First-principles data

When the reaction Co(C5H5)(CO)* → Co(C5H5)* + CO* (further dissociation; following CoCp(CO)2 → Co(C5H5)(CO)* + CO*; the grafted Co is bonded to three Ru of the surface) on bare Ru(0001) surface (surface supercell of 1.01 nm²) is calculated with r²SCAN+rVV10 (remark: a structure isn't fully relaxed), the R(Co-C) in the transition-state geometry, bond broken is 2.29 angstrom and the lower bound on the imaginary frequency of the transition state is 79 cm-1.